Computed values

According to MACE-MPA-0 (machine-learned potential), InPtRh2B (#123) has an elastic stiffness coefficient c44 of 23.90 GPa, a polycrystalline Poisson's ratio ν (Hill average) of 0.375, a polycrystalline P-wave velocity of 4.663 km/s, a polycrystalline transverse sound velocity of 2.085 km/s and a Debye temperature from elastic constants of 287.6 K.